Task: estimate the LDA result for Zr₂HF (P-4m2) (at 6 GPa).
Answer: density of states within about 0.2 eV of the Fermi level 0.428 states/eV per atom

Task: estimate the GGA-PBE result for SRO (Imma) (+0.75% biaxial strain in the (001) plane).
Answer: density of states within about 0.2 eV of the Fermi level 0.391 states/eV per atom, spin polarisation near the Fermi level -54.06 %, largest spin moment on one atom 1.067 μB, energy relative to the unstrained cell 1.137 meV/atom and mean in-plane stress, positive in tension 1.918 GPa
Measurements on unstrained SrRuO3 (perovskite, Pnma) find an ordered moment of 1.4 μB (for Ru, neutron diffraction).

Task: estimate the r²SCAN result for Cs2AuPI6 (P4/mmm) (remark: doubtful).
Answer: density of states within about 0.2 eV of the Fermi level 0.298 states/eV per atom

Q: What does GGA-PBEsol give for intermetallic MgIn₃ (Pm-3m) (on the lattice of NaIn3)?
A: The density of states within about 0.2 eV of the Fermi level is 0.397 states/eV per atom, the shear modulus (Hill average) is 8.12 GPa, the Young's modulus (Hill average) is 22.81 GPa, the elastic constant C11 is 48.24 GPa, the elastic constant C12 is 35.62 GPa and the elastic constant C44 is 9.61 GPa.